Q: What does r2SCAN+rVV10 give for tetragonal Cs2CrCl4(101) surface (space group I4/mmm) (outermost layer a half-occupied layer of Cl, subsurface Cs)?
A: The site-projected magnetic moment of the outermost Cr atoms is 3.42 Bohr magnetons.